r2SCAN-D4//ωB97X-D3(BJ) run on gas-phase dissociative ionization e⁻ + IrCp(CO)(N2) → IrCp(CO) + N2⁺ + 2 e⁻ (remark: not checked against measurements; a ground state's spin is unsure) finished: thermochemical threshold energy at 0 K = 17.08 eV
r2SCAN + defect scattering theory run on cubic CoSi2 (Fm-3m, no. 225), Cu dopant on a Si site (Cu_Si) (remark: not checked against measurements) finished: residual resistivity in the dilute limit = 18.6 μΩ cm per at.%
r2SCAN with half a core hole run on amorphous indium gallium oxide with an atomic In:Ga ratio of 3:1, O atom (of those within 4 Å) whose 1s level changes most at an O vacancy (charge +2) (remark: such values missed their lab check; a learned potential made the glass; some sites include a lasting rearrangement of the glass) finished: shift of the onset of the O K-edge absorption (relative to the same atom without the defect, mean over the 5 sites where it's bonded to 2 In and 1 Ga) = -0.22 eV, shift of the onset of the O K-edge absorption (relative to the same atom without the defect, mean over the 4 sites where it's bonded to 3 In and 1 Ga) = -0.06 eV, shift of the onset of the O K-edge absorption (relative to the same atom without the defect, mean over the 4 sites where it's bonded to 4 In) = -0.16 eV, shift of the centroid of the O K-edge absorption (relative to the same atom without the defect, mean over 16 sites) = -0.12 eV, shift of the centroid of the O K-edge absorption (relative to the same atom without the defect, lowest of 16 sites) = -0.45 eV, shift of the centroid of the O K-edge absorption (relative to the same atom without the defect, highest of 16 sites) = 0.35 eV
transition-state theory on HSE06-D3(BJ)//r2SCAN+rVV10 run on wurtzite CoO(0001) with 5.7 bridging OH per nm² (a model of cobalt's native oxide), reaction [C4H9S]* + Hf(NMe2)4 → NMe2* + [C4H9S]Hf(NMe2)3 (Hf(NMe2)4 = tetrakis(dimethylamido)hafnium) at a full inhibitor layer of butanethiol (bound by BuSH + OH* → C4H9S* + H2O; 5.7 per nm²), less one molecule per cell,, 1.40 nm² cell, gas at 10 Pa (remark: not checked against measurements; from a constrained structure, not a true saddle; the final products' energy is unknown; with estimated vibrations) finished: log10 of the net rate per site in s⁻¹, ignoring competing reactions (150 °C) = -61.6, log10 of the net rate per site in s⁻¹, ignoring competing reactions (250 °C) = -50.9, log10 of the net rate per site in s⁻¹, ignoring competing reactions (350 °C) = -43.5
DFT (PBEsol) run on the Si vacancy on Ni-terminated δ-Ni2Si(100), ideal cut, lowest-energy termination (remark: the same calculation in r2SCAN missed its lab check on pure metals' adatoms; its lowest form is Ni vacancy plus Ni on Si's site; a lower path may exist) finished: migration barrier counted from the lowest metastable state on its path (across [010]) = 2.47 eV
PBE0-D3(BJ)//ωB97X-D3(BJ) run on gaseous Mo(C4H6), name: (butadiene)molybdenum (remark: a ground state's spin is unsure) finished: electronic energy of the quintet relative to the triplet = -0.07 eV
B2GP-PLYP-D3(BJ)//ωB97X-D3(BJ) run on gaseous MoH2Cl4, name: tetrachlorodihydridomolybdenum (remark: not checked against measurements) finished: anion vertical detachment energy (the anion is rearranged) = 3.10 eV
HSE06 on r2SCAN+rVV10 geometries run on GaN in the NaCl (B1) structure with 12.5% silicon on the metal sites and compensating metal vacancies on 4.17% of them, zero pressure, one Ga40Si6N48 SQS (remark: the same calculation in r2SCAN+rVV10 missed its lab check) finished: energy relative to the wurtzite phase = 838.8 meV per formula unit
transition-state theory on r2SCAN+rVV10 run on α-cristobalite SiO2(101) with 4.9 single Si-OH groups per nm², reaction O-SiH2(NHtBu)* → O-SiH2(NH2)* + Me2C=CH2 (alkene elimination; following O-H* + SiH2(NHtBu)2 → O-SiH2(NHtBu)* + tBuNH2; the grafted Si is bonded to one O of the surface), surface cell area 1.63 nm² (remark: not checked against measurements) finished: log10 of the rate constant of crossing the barrier in s⁻¹ (100 °C) = -10.4, log10 of the rate constant of crossing the barrier in s⁻¹ (200 °C) = -5.4, log10 of the rate constant of crossing the barrier in s⁻¹ (300 °C) = -2.2, log10 of the rate constant of crossing the barrier in s⁻¹ (400 °C) = 0.1
DFT (PBEsol) run on Si(001)-2×1 with all other surface sites capped by H, band of the antisymmetric Si-H stretch of SiH3 bonded to Ge (2 modes per cell) at the reacting site after the step SiH3CH3(g) → SiH3* + CH3* (at neighbouring atoms of two dimers in one row (bare Ge and bare Ge)), 2.4 nm² supercell (remark: not checked against measurements; the product may have lower forms) finished: infrared intensity (per cell, field normal to the surface) = 5.1 km/mol
PBE0-D3(BJ)/SMD//B3LYP-D4 with no outer waters run on anation of [MnF2(H2O)4]⁺ by F⁻ to yield [MnF3(H2O)3] and H2O in aqueous medium (remark: the same calculation in ωB97M-V/SMD missed its lab check; the method's mean absolute error on like measurements is 8.8 log units) finished: log10 of the binding constant at 25 °C = 18.1
CCSD(T) with measured sublimation enthalpies run on reaction 5/3 AlH3(N(CH3)3)(g) + MoCl5(g) → Mo(s) + 5/3 AlCl3(g) + 5/3 N(CH3)3(g) + 5/2 H2(g) finished: reaction enthalpy at 298 K = -6.04 eV